SrBiO<sub>2</sub>Br (Cmcm) / r2SCAN+rVV10 / density 6.56 g/cm³ / energy above competing phases -81 meV/atom / cohesive energy 4.52 eV/atom
IrVCl<sub>6</sub> (R-3) / r2SCAN+U / density 4.58 g/cm³
ThIr<sub>4</sub>B<sub>4</sub> (P4<sub>2</sub>/n) / r²SCAN / density 14.71 g/cm³ / energy above competing phases 4 meV/atom / cohesive energy 7.21 eV/atom / states at Fermi level 0.30 per eV per atom
KAlTiO<sub>4</sub> (P31c) / r²SCAN / density 2.58 g/cm³ / energy above competing phases 15 meV/atom / cohesive energy 5.97 eV/atom
Ni<sub>3</sub>O<sub>4</sub> (C2/m) / r2SCAN+U / density 5.83 g/cm³ / states at Fermi level 0.12 per eV per atom
Mn6O7 (P-1) / r²SCAN / density 5.18 g/cm³ / energy above competing phases 61 meV/atom / cohesive energy 4.96 eV/atom
quadruple perovskite CeCu3Fe4O12 / r2SCAN+U / density 6.12 g/cm³ / energy above competing phases 44 meV/atom / states at Fermi level 0.31 per eV per atom
FeVSiO<sub>5</sub> (C2/c) / r²SCAN / density 4.01 g/cm³ / cohesive energy 6.00 eV/atom / states at Fermi level 0.017 per eV per atom
NaTiCl4 (P21/c) / r2SCAN+U / density 2.46 g/cm³ / energy above competing phases 22 meV/atom
Be<sub>3</sub>O(CN<sub>2</sub>)<sub>2</sub> (P3m1) / r²SCAN / density 2.43 g/cm³ / cohesive energy 5.80 eV/atom
Na<sub>3</sub>Fe<sub>5</sub>O<sub>8</sub> (P-4) / r²SCAN / density 3.89 g/cm³ / energy above competing phases 68 meV/atom / cohesive energy 4.72 eV/atom
CsNa<sub>3</sub>Th<sub>2</sub>F<sub>12</sub> (P3) / r²SCAN / density 5.00 g/cm³ / energy above competing phases 21 meV/atom / cohesive energy 5.29 eV/atom
LiMn<sub>4</sub>O<sub>8</sub> (Cm) / r2SCAN+U+rVV10 / density 4.36 g/cm³ / energy above competing phases 50 meV/atom
LaEuIn<sub>4</sub> (P6<sub>3</sub>/mmc) / r²SCAN / density 7.21 g/cm³ / energy above competing phases 37 meV/atom / cohesive energy 3.24 eV/atom / states at Fermi level 0.64 per eV per atom
KTlTe (P6<sub>3</sub>/mmc) / r²SCAN / density 5.75 g/cm³ / cohesive energy 2.50 eV/atom
La3Pd4Zn4 (Immm) / PBE / density 7.96 g/cm³ / energy above competing phases -9 meV/atom / cohesive energy 3.60 eV/atom / states at Fermi level 0.52 per eV per atom
sodium ferrite (Pna2<sub>1</sub>) / r2SCAN+rVV10 / density 3.47 g/cm³ / cohesive energy 4.75 eV/atom; vs measured: density = 3.36 g/cm³ (β, orthorhombic, calculated from X-ray cell)
Cr<sub>2</sub>Si<sub>2</sub>O<sub>7</sub> (P-31m) / r2SCAN+U / density 3.44 g/cm³ / energy above competing phases 33 meV/atom
CrRhAs (P-62m) / PBE / density 8.52 g/cm³ / energy above competing phases 65 meV/atom / cohesive energy 4.53 eV/atom / states at Fermi level 0.79 per eV per atom
Sr<sub>5</sub>Co<sub>2</sub>Fe<sub>2</sub>O<sub>11</sub> (Aea2) / r2SCAN+U / density 5.22 g/cm³ / energy above competing phases 21 meV/atom
LuCuS<sub>2</sub> (P3m1) / r²SCAN / density 6.48 g/cm³ / energy above competing phases -19 meV/atom / cohesive energy 5.09 eV/atom
Sm<sub>4</sub>MnFe<sub>3</sub>O<sub>12</sub> (P2<sub>1</sub>/c) / HSE06 / density 7.26 g/cm³
VCrB<sub>4</sub> (P6/mmm) / r²SCAN / density 5.15 g/cm³ / energy above competing phases 0 meV/atom / cohesive energy 6.05 eV/atom / states at Fermi level 0.32 per eV per atom
KCu<sub>4</sub>As<sub>2</sub> (R-3m) / r²SCAN / density 5.91 g/cm³ / energy above competing phases -19 meV/atom / cohesive energy 3.39 eV/atom / states at Fermi level 0.27 per eV per atom
KOs<sub>2</sub>O<sub>6</sub> (P4/mmm) / PBE / density 7.57 g/cm³ / energy above competing phases 106 meV/atom / cohesive energy 5.17 eV/atom
GeIrS (P21) / r²SCAN / density 9.91 g/cm³ / cohesive energy 5.20 eV/atom
CsPbBr<sub>2</sub>Cl (P4/mmm) / r2SCAN+rVV10 / density 4.56 g/cm³ / energy above competing phases 35 meV/atom / cohesive energy 3.20 eV/atom
Cs<sub>2</sub>NSe<sub>6</sub> (P-1) / r²SCAN / density 3.81 g/cm³ / energy above competing phases 35 meV/atom / cohesive energy 2.92 eV/atom
KBiClF<sub>6</sub> (Cm) / r²SCAN / density 3.45 g/cm³ / energy above competing phases 18 meV/atom / cohesive energy 3.19 eV/atom
Na2MgSnSe4 (P2/m) / r2SCAN+rVV10 / density 4.55 g/cm³ / energy above competing phases 3 meV/atom / cohesive energy 3.37 eV/atom
sodium lutetium tungstate (I-4m2) / r²SCAN / density 6.78 g/cm³ / energy above competing phases 67 meV/atom / cohesive energy 6.33 eV/atom
RbNi<sub>4</sub>Si<sub>2</sub> (R-3m), ISPIN = 1 / r²SCAN / density 5.35 g/cm³ / cohesive energy 4.36 eV/atom / states at Fermi level 0.41 per eV per atom